{"compound": "Zr8C7O2", "space_group": "P-3m1", "method": "r²SCAN", "formation enthalpy [eV per atom]": -1.43}
{"compound": "La2AgSbO6", "space_group": "P21/c", "method": "r²SCAN", "formation enthalpy [eV per atom]": -2.51}